DFT results

Ru2IrSi3 in P4/mmm, #123 by HSEsol => electronic density of states near the Fermi level (within about 0.2 eV) 0.312 states/eV per atom
HfTaIr2 in Pm, #6 by PBEsol => electronic density of states near the Fermi level (within about 0.2 eV) 0.596 states/eV per atom, mean carrier speed at the Fermi energy 3.950 10⁵ m/s, modulus of rigidity (Hill average) 52.38 GPa, Hill Young's modulus E_H 145.8 GPa, orientationally averaged unscreened plasma frequency 4.286 eV, mean ρ_0 × λ over crystal directions 13.14 10⁻¹⁶ Ω m²
CdSn in Pm-3m, #221 by HSE03 => electronic density of states near the Fermi level (within about 0.2 eV) 0.433 states/eV per atom, mean carrier speed at the Fermi energy 13.72 10⁵ m/s
CuAgZnIn in F-43m by PBEsol => electronic density of states near the Fermi level (within about 0.2 eV) 0.184 states/eV per atom, elastic constant C11 102.9 GPa, elastic constant C12 104.9 GPa, elastic constant C44 32.60 GPa